Compound	Case	Method	Remark	Result
5-layer stack of WSe2 in AbA BcB CbC BaB AcA stacking	stacking notation starts at the bottom, capitals mark anions	rev-vdW-DF2	not checked against measurements	in-plane lattice constant held at the single-layer value 3.299 Å; Eb per interface 22.63 meV Å⁻²; ΔV (top vacuum − bottom vacuum) -159.8 mV; P_2D (out of plane, positive upward) -1.415 pC/m
5-layer stack of BN in Ab Bc Ca Ab Ca stacking	stacking notation starts at the bottom, capitals mark anions	rev-vdW-DF2	not checked against measurements	in-plane lattice constant held at the single-layer value 2.509 Å; Eb per interface 21.30 meV Å⁻²; ΔV (top vacuum − bottom vacuum) 282.9 mV; P_2D (out of plane, positive upward) 2.505 pC/m
5L-MoS2 in the AbA BcB AbA BaB AcA configuration	stacking notation starts at the bottom, capitals mark anions	r2SCAN+rVV10	-	in-plane lattice constant held at the single-layer value 3.171 Å